DFT results

[r2SCAN+D4] monoclinic Nb2WSe2S4 (Cm, #8): magnetization M = 0.06 μ_B/atom
[r2SCAN] thortveitite-type Sc2Ge2O7 (C2/m, #12), boron interstitial (B_i): ΔV on adding one B atom = 1.0 Å3, change in total magnetization of the cell upon insertion of one B atom = 1 μ_B
[r2SCAN+D4] ZrNb2Te6 (C2/m): magnetization M = 0.00 μ_B/atom
[r2SCAN] cubic scandium nickel germanide Sc6Ni16Ge7(311) slab (Fm-3m, #225): γ_surf = 1.99 J/m2
[r2SCAN, against HSE06's band edges] triclinic Ti2ON2 (P1, #1), substitutional bismuth impurity at the titanium site (Bi_Ti): donor level below the CBM = 0.89 eV, acceptor level above the VBM = 1.20 eV, deepest defect level measured from the nearest band edge = 0.89 eV
[r2SCAN] orthorhombic iridium zinc silicide Ir6Zn5Si (Immm, #71): crystallographic density D_x = 15.59 g/cm3, energy relative to the most stable decomposition products = 4 meV per atom, cohesion energy = 4.89 eV atom⁻¹, DOS at the Fermi level = 0.32 per eV per atom
[r2SCAN+rVV10] half-Heusler TiPtSn: E_form of the lowest-energy stoichiometric antisite pair = 2.91 eV
[r2SCAN+U] inverse trirutile V2WO6: shear modulus of elasticity = 100 GPa, Young's modulus = 261 GPa